Computed values

## hexagonal HfTe (P-6m2, hexagonal)
rev-vdW-DF2 results
density of states within about 0.4 eV of the Fermi level: 0.201 states/eV per atom

## GeSi6C (Pmm2), neutral C vacancy, 32-atom cell
DFT-LDA results
density of states within about 0.4 eV of the Fermi level: 0.171 states/eV per atom

## trigonal Ca<sub>3</sub>Cu<sub>2</sub>Zn<sub>2</sub>Sb<sub>4</sub> (P-3m1, trigonal), Ga replacing Zn, site fraction 1/6
HSEsol results
density of states within about 0.4 eV of the Fermi level: 0.118 states/eV per atom

## monoclinic WOBr<sub>2</sub>I<sub>2</sub> (C2/m, monoclinic), S replacing Br, S doping level: 16.7%
vdW-DF-cx results
density of states within about 0.4 eV of the Fermi level: 0.472 states/eV per atom

## cubic PdIn (Pm-3m, cubic)
AM05 results
density of states within about 0.4 eV of the Fermi level: 0.374 states/eV per atom

## hexagonal magnesium diboride, Zn replacing Mg, site fraction 1/24
HSE06 hybrid DFT results
density of states within about 0.4 eV of the Fermi level: 0.171 states/eV per atom

## trigonal MgYAl<sub>4</sub> (P-3m1, trigonal), Au replacing Mg, site fraction 1/6
r2SCAN meta-GGA results
density of states within about 0.4 eV of the Fermi level: 0.406 states/eV per atom

## ScInTe2 (R3m)
MS1 results
density of states within about 0.4 eV of the Fermi level: 0.222 states/eV per atom

## tetragonal La<sub>2</sub>Pt<sub>4</sub>Ga<sub>3</sub>Al (P-4m2, tetragonal), neutral Pt on the Ga site (4-fold site), 30-site supercell
r²SCAN+rVV10 results
density of states within about 0.4 eV of the Fermi level: 0.588 states/eV per atom

## tetragonal Sr<sub>4</sub>SbP<sub>2</sub> (I-42d, tetragonal), As replacing Sb, site fraction 1/4
r2SCAN meta-GGA results
density of states within about 0.4 eV of the Fermi level: 0.785 states/eV per atom

## Hf4Zr2VSb2 (Amm2)
HSE06 hybrid DFT results
density of states within about 0.4 eV of the Fermi level: 0.523 states/eV per atom
highest zone-centre vibration of the computed cell: 298.9 cm⁻¹

## cubic Hf<sub>2</sub>Ir (Fd-3m, cubic), Nb replacing Hf (6-fold site), site fraction 1/16
r²SCAN+SOC results
density of states within about 0.4 eV of the Fermi level: 0.776 states/eV per atom

## trigonal Fe<sub>3</sub>Co<sub>5</sub>Pd<sub>2</sub> (P3m1, trigonal), Cu replacing Fe (site 2 of 3), Cu doping level: 16.7%
HSE06 hybrid DFT results
density of states within about 0.4 eV of the Fermi level: 0.373 states/eV per atom
spin polarisation near the Fermi level: -39.15 %
net spin moment of the cell: 36.47 μB
largest spin moment on one atom: 3.292 μB

## rhombohedral Ti<sub>3</sub>TaC<sub>2</sub> (R-3m, rhombohedral), neutral Xe interstitial, 24-site supercell
TPSS results
density of states within about 0.4 eV of the Fermi level: 0.597 states/eV per atom

## tetragonal Zr<sub>3</sub>Pd<sub>2</sub>In (P4/mmm, tetragonal), Ag replacing In, site fraction 1/4
r²SCAN+SOC results
density of states within about 0.4 eV of the Fermi level: 0.930 states/eV per atom

## tetragonal ScPd<sub>4</sub>CuGa<sub>2</sub> (P4/mmm, tetragonal), neutral Cu monovacancy, 32-site supercell
BEEF-vdW results
density of states within about 0.4 eV of the Fermi level: 0.523 states/eV per atom

## NiAs-type aluminium arsenide, Cu replacing Al, Cu doping level: 8.33%
DFT (PBEsol) results
density of states within about 0.4 eV of the Fermi level: 0.341 states/eV per atom

## rhombohedral Mo<sub>2</sub>CoNiSi<sub>2</sub> (R3m, rhombohedral), Sn replacing Si (4-fold site), site fraction 1/8
HSE06 hybrid DFT results
remark: doubtful: the k-mesh, or the interpolation on it, may be too coarse
density of states within about 0.4 eV of the Fermi level: 0.616 states/eV per atom

## rhombohedral ordered Ta<sub>0.625</sub>Nb<sub>0.375</sub>C (R-3m, rhombohedral)
r2SCAN meta-GGA results
density of states within about 0.4 eV of the Fermi level: 0.326 states/eV per atom

## rhombohedral Y<sub>4</sub>Cu<sub>2</sub>ZnGa (R-3m, rhombohedral)
DFT-LDA results
density of states within about 0.4 eV of the Fermi level: 0.893 states/eV per atom

## ZrAl8B18 (C2/m), close pair
DFT (PBEsol) results
density of states within about 0.4 eV of the Fermi level: 0.137 states/eV per atom
interaction energy of the pair (negative for attraction): -0.280 eV

## L21 NbRu<sub>2</sub>Al, Ca replacing Nb, site fraction 1/8
r2SCAN meta-GGA results
density of states within about 0.4 eV of the Fermi level: 0.473 states/eV per atom

## cubic ScZr<sub>3</sub>O (Pm-3m, cubic)
r²SCAN-L results
density of states within about 0.4 eV of the Fermi level: 0.947 states/eV per atom

## rhombohedral Y<sub>8</sub>ZnTe<sub>4</sub>Se<sub>3</sub> (R-3m, rhombohedral)
DFT (PBEsol) results
density of states within about 0.4 eV of the Fermi level: 0.461 states/eV per atom

## cubic palladium diselenide (Pa-3, cubic)
TASK results
density of states within about 0.4 eV of the Fermi level: 0.529 states/eV per atom

## orthorhombic La<sub>2</sub>Pt<sub>4</sub>InSi<sub>3</sub> (C222, orthorhombic), Ge replacing Si (4-fold site), site fraction 1/9
HSE06 hybrid DFT results
density of states within about 0.4 eV of the Fermi level: 0.391 states/eV per atom

## trigonal MoSi<sub>7</sub>C<sub>8</sub> (P3m1, trigonal), In replacing Si (site 4 of 7), In doping level: 4.76%
rMS-RPBEl results
density of states within about 0.4 eV of the Fermi level: 0.162 states/eV per atom

## trigonal Hf<sub>4</sub>ZrSe<sub>6</sub>Te<sub>4</sub> (P3m1, trigonal), Sb replacing Te (site 2 of 4), site fraction 1/12
HSE06+D3(BJ) results
density of states within about 0.4 eV of the Fermi level: 0.118 states/eV per atom

## tetragonal VNi<sub>2</sub>Al (P4/mmm, tetragonal), neutral Al on the Ni site, 32-site supercell
DFT-LDA results
density of states within about 0.4 eV of the Fermi level: 0.879 states/eV per atom

## trigonal YSb<sub>4</sub>Te<sub>7</sub> (P-3m1, trigonal), Pb replacing Sb (3-fold site), site fraction 1/12
DFT-LDA results
density of states within about 0.4 eV of the Fermi level: 0.342 states/eV per atom

## tetragonal HfNi<sub>4</sub>Si<sub>2</sub> (P4<sub>2</sub>/mnm, tetragonal), neutral Hf on the Ni site, 28-site supercell
AM05 results
density of states within about 0.4 eV of the Fermi level: 0.686 states/eV per atom

## orthorhombic NbCrCo (Amm2, orthorhombic), neutral Nb on the Co site (next to 4 Co, 2 Cr and 6 Nb), 36-site supercell
SCAN+rVV10 results
density of states within about 0.4 eV of the Fermi level: 1.133 states/eV per atom